Calculated properties

r2SCAN run on ceria (CeO₂), gold incorporated on the cerium sublattice (remark: the spin is unsure) finished: number of unpaired electrons in the +1 charge state = 0.0, number of unpaired electrons in the -1 charge state = 0.0
HSE06 run on alpha-quartz SiO2, Ga(Si)-S(O) pair, charge +2, spin 1/2, about C1 symmetry, nucleus: Si with 3 O at 1.58 to 1.60 Å and 1 S at 2.35 Å, 2.35 Å from the atom with the most spin finished: atomic spin population (Voronoi partitioning) = 0.000 electrons, local s-channel spin population (PAW-sphere projection) = -0.002 electrons, PAW-sphere p spin population of the atom = -0.004 electrons
HISS run on Al vacancy near the interface of pseudomorphic Al0.5Ga0.5N on GaN(0001), GaN (000-1) N-face against Al0.5Ga0.5N, interface 2, 1.0 Å into Al0.5Ga0.5N, site bonded to 4 N (remark: one site in one model; the defect moves or rebonds away from this site; a broken-symmetry spin state; the same calculation in HSE06 missed its lab check) finished: spacing of the (q/q−1) and (q+1/q) charge transition levels, U_eff = ε(q/q−1) − ε(q+1/q), at q = +1 = 0.99 eV
r2SCAN on r2SCAN+rVV10 geometries run on AlN(10-10), with one OH on each top Al and one H on each top N, F atom (in F6W; bonded to W; one of 4 alike) of reacted WF6 (turned into F6OW (with O from the slab, on Al)), coverage 1.08 per nm² (remark: the surface is metastable, as it has a lower form; other products may be lower) finished: net Bader charge of the fluorine atom in the ground state = -0.61 e, QTAIM charge of F in the presence of the core hole, including the hole's charge = 0.05 e, adsorbate's uptake of Bader electrons in response to core ionisation (overstates the charge transfer) = 0.19, initial-state ΔBE(F 1s) range across like atoms (max − min) = 0.44 eV
r2SCAN run on tantalum-doped GeO2 in the rutile (P42/mnm) structure (Ta on 2.08% of Ge sites, 7.5×10²⁰ Ta atoms per cm³), regularly spaced neutral dopants, constrained to the pristine r2SCAN cell, no SO coupling (remark: not checked against measurements; dopant states pin the Fermi level, so the carrier count is an estimate) finished: mean energy of the third-lowest majority-spin Ta d level in the conduction band above the valence band edge = 4.87 eV, bottom of the third-lowest majority-spin Ta d level in the conduction band (above the valence band edge) = 4.82 eV, top of the third-lowest majority-spin Ta d level in the conduction band (above the valence band edge) = 4.91 eV, filling of the third-lowest conduction-band Ta d level (majority spin) = 0.0 %, share on Ta of the third-lowest majority-spin Ta d level in the conduction band = 63 %
r2SCAN + T-matrix and Boltzmann transport run on zinc blende BN, point defect Zn(i), electrically neutral (remark: this method missed its lab check) finished: lattice thermal conductivity at 300 K for a defect concentration of 1 × 10¹⁷ cm⁻³ = 807 W m⁻¹ K⁻¹, 300 K lattice thermal conductivity at a defect density of 1E18 cm-3 = 758 W m⁻¹ K⁻¹, lattice thermal conductivity at 300 K for a defect concentration of 1 × 10¹⁹ cm⁻³ = 550 W m⁻¹ K⁻¹, lattice contribution to the thermal conductivity at 300 K with 1 × 10²⁰ defects per cm³ = 218 W m⁻¹ K⁻¹
rev-vdW-DF2//r2SCAN+rVV10 run on clean monoclinic ZrO2(-111) surface, reaction Zr(CF3COO)2* + CF3COOH(g) → Zr(CF3COO)3* + H* (on O) at a top Zr atom (originally bonded to 6 O), in-plane supercell area: 1.33 nm2 (remark: not checked against measurements; a state may be metastable) finished: energy of reaction for ligand uptake = -1.69 eV
r2SCAN run on Ag segregant at the coincidence interface between Ir(111) and β-Si3N4(0001), substitution at the most open Ir site, coverage one solute per 1.60 nm², 25 and 3 surface cells matched, relative rotation 30°, Si3N4 strained 3.2% and 3.2% (remark: not checked against measurements; an idealized interface, with no sites tried inside the Si3N4) finished: segregation energy from substitutional solution in bulk iridium (negative when the solute is bound) = -1.30 eV